Crystal  Space group  Method  Remark  Heat of formation [eV atom⁻¹]
Ge2 S1 Se1  Cm, no. 8  DFT-LDA  doubtful: it includes the strain energy of another functional's geometry  -0.28
FrTl2TaO4  I-42m  HSE06 hybrid DFT  -  -1.78
Zr3Cu2NiGa3  P-62m  PET-OMat-S (machine-learned potential)  -  -0.50
Au1 O2 Sc1  R-3m, no. 166  r2SCAN meta-GGA  -  -2.44
Mo1 Ta1 W4  Cmm2, no. 35  SCAN  doubtful: it includes the strain energy of another functional's geometry  -0.02
Cs1 Na1 Sb2 Sn2  P-3m1, no. 164  WC  -  -0.31
Mg1 O4 Te1  I-4, no. 82  MS0  -  -1.59
WS2O  P6/mmm  HSE06 hybrid DFT  -  -0.65